Computed values

molybdenum monocarbide (P-6m2), vanadium diffusing by the vacancy mechanism, Mo-site substitutional–vacancy pair, vacancy also on the Mo site by RPBE on r2SCAN geometries (remark: not checked against measurements) -> impurity–vacancy binding energy (positive if attractive) 0.11 eV